| formula | space group | system | functional | remark | result |
|---|---|---|---|---|---|
| Cu3ClI2 | No. 44 | - | LDA | doubtful: it includes the strain energy of another functional's geometry | E_f -0.4 eV atom⁻¹ |
| Cu9Hg2Ge | No. 123 | - | HSE06 | - | E_f 0.0 eV atom⁻¹ |
| WPd8 | No. 139 | - | r²SCAN | - | E_f -0.1 eV atom⁻¹ |
| NbTi2SSe5 | No. 156 | +2% biaxial strain in the (0001) plane | rev-vdW-DF2 | - | electronic DOS in a window of about ±0.2 eV centered on the Fermi energy 0.465 states/eV per atom; strain energy Es 7.148 meV atom⁻¹; mean in-plane normal stress in the tension-positive convention 2.632 GPa |